First-principles data

r2SCAN gives Na$_{2}$BaSiTe$_{4}$ in I$\bar{4}$2m (remark: doubtful: two programs disagree under PBEsol) a lowest optical phonon at the zone centre (negative if imaginary) of 43.97 cm⁻¹.
r2SCAN+rVV10 gives V$_{2}$Mn intermetallic in I4/mmm (-1.5% biaxial strain parallel to (110), zero out-of-plane strain) a density of states within about 0.2 eV of the Fermi level of 0.449 states/eV per atom, a mean Fermi velocity of 5.394 10⁵ m/s, an energy relative to the unstrained cell of 9.560 meV/atom and a mean in-plane stress, positive in tension of -8.725 GPa.
LDA predicts that AlBN$_{2}$ in Pm (ε_[100] = +1%, uniaxial) has a theoretical band gap of 1.44 eV.
r2SCAN predicts that Ti6Sc2O in P-3m1 (remark: without LO-TO splitting) has a highest zone-center phonon of 464 cm⁻¹.
r2SCAN predicts that calcium scandium zirconium oxide (CaSc$_{2}$ZrO$_{6}$) in R3 (remark: without LO-TO splitting) has a highest zone-center phonon of 660 cm⁻¹.
SevenNet-0+D3(BJ) (machine-learned potential) gives AgAuBr$_{3}$Cl in Cc a shear modulus (Hill average) of 4.36 GPa, a Young's modulus (Hill average) of 11.89 GPa, a highest zone-centre vibration of the computed cell of 292.1 cm⁻¹, an energy of mixing from AgAuCl4 and AgAuBr4 in the C2/c structure of -5.895 meV/atom and a Poisson's ratio (Hill average) of 0.364.
PET-OMat-S (machine-learned potential) predicts that ScRuCoIn intermetallic in F$\bar{4}$3m has a volume of 16.0 Å³ per atom.
PBEsol gives Hf$_{4}$PdHg intermetallic in P4/mmm (remark: without LO-TO splitting) a highest zone-center phonon of 164 cm⁻¹.